{"compound": "Cu2LiSe4Ta", "space_group": "P-42m", "system": "W substituting for Ta, 1 in every 4 substituted", "method": "MS1", "remark": "doubtful: it includes the strain energy of another functional's geometry", "substitution energy E_sub [eV]": 2.52}
{"compound": "(001)-oriented BiLuO4 surface", "space_group": "P2/c", "system": "5.4-Å-thick slab", "method": "HSE", "calculated smallest direct gap [eV]": 2.873}
{"compound": "Ga9Ir2Y3", "space_group": "C2/m", "system": "neutral O interstitial, 28-atom simulation cell", "method": "r²SCAN", "displacement d_max of the most displaced host atom [Å]": 0.301}
{"compound": "Hf3CoNi2Al3", "space_group": "P-62m", "method": "SevenNet-0 (machine-learned potential)", "stiffness matrix element C44 [GPa]": 29.78, "highest zone-center phonon frequency of the computed cell [cm^-1]": 296.0, "Poisson's ratio (Voigt–Reuss–Hill average)": 0.446, "longitudinal wave speed cL in a polycrystal [km s⁻¹]": 3.969, "shear sound speed (polycrystalline) [km s⁻¹]": 1.240, "θD^el [K]": 168.4}